Within r²SCAN+rVV10, Rb3AsCl7 [P4/mbm, No. 127] is found to have a mean Bader basin volume V_Bader of Rb of 28.7 Å^3, a mean Bader basin volume V_Bader of As of 11.6 Å^3 and a mean Bader basin volume V_Bader of Cl of 32.1 Å^3.